DFT results

r2SCAN gives tetragonal Cr8N (space group P4_2/mnm, #136) a DOS(EF) of 0.47 per eV per atom.
r2SCAN+rVV10 predicts that orthorhombic Rb2Pt3S4 (space group Fmmm, #69) has a 4p-projected electron count per Rb site in the occupied bands of 6.0, an occupied Rb 4p band center relative to the valence band maximum of -11.51 eV, a 5d-projected electron count per Pt site in the occupied bands of 8.7, an occupied Pt 5d band center relative to the valence band maximum of -2.85 eV, a 3p-projected electron count per S site in the occupied bands of 4.6 and an occupied S 3p band center relative to the valence band maximum of -3.83 eV.
r2SCAN predicts that monoclinic ZnH2Se2O8 (space group P2_1/c, #14) has a shear modulus of 20.4 GPa, an elastic modulus (E) of 51.6 GPa, a Poisson's ratio ν of 0.27, a theoretical density of 3.70 g/cm³, a bulk modulus B of 31.8 GPa and a universal elastic anisotropy index of 0.83.
r2SCAN+rVV10 gives cubic Y2SnS4 (space group Fd-3m, #227) an average atomic basin volume of yttrium from Bader analysis of 14.6 Å3, an average atomic basin volume of tin from Bader analysis of 28.2 Å3 and an average atomic basin volume of sulfur from Bader analysis of 33.1 Å3.
r2SCAN predicts that monoclinic NiGeP (space group P2_1/c, #14) has a shortest Ni–P bond length of 2.24 Å and a shortest Ge–P bond length of 2.37 Å.
r2SCAN gives tetragonal YPt9Sn2 (space group P4/mmm, #123) a CIE 1976 lightness of 82, a CIE a* of -3, a CIELAB b* of -1 and a CIELAB chroma C* of 3.
r2SCAN gives Ba3InSn2O9 (space group P-3m1) a magnetic moment per atom of 0.07 μ_B/atom.
r2SCAN predicts that hexagonal Li3Sr2C6O6N6F (space group P6_3/m, #176) has an energy separation between the two highest valence bands of 0.00 eV.